Simulation summary

r2SCAN run on AlCo3Zr2(10-10) surface in #194, film 8.7 angstroms in thickness finished: surface energy = 2.47 J m⁻²
HSE06 run on CoAuNa2O4(010) surface in #38, film 3.6 angstroms in thickness (remark: not the ground state) finished: maximum site-projected spin moment = 1.734 μB